DFT (r2SCAN) gives the neutral magnesium vacancy (site 2 of 2) in SrMg6In6 (C2/m) (26-atom cell) a mean density of states in a window of roughly ±0.4 eV centred on EF of 0.397 states/eV per atom.

DFT-PBEsol predicts that Pb substituting for Tl in Tl2CuNiF6 (P4/mmm) (1 in 6) (remark: not the ground state) has a mean density of states in a window of roughly ±0.4 eV centred on EF of 0.224 states/eV per atom, a spin polarisation near the Fermi level of 24.06 %, a net μ_spin per cell of 4.216 Bohr magnetons and a maximum atom-resolved spin moment of 1.630 Bohr magnetons.

HSE06+D3(BJ) predicts that a sheet of SbP (R3m) (1 layer) has a calculated direct band gap of 2.742 eV.

hybrid DFT (HSE06) gives a (100)-oriented surface of Pb3Sn2Se2Te3 (C2/m) (6.4 Å film) an IP of 4.66 eV.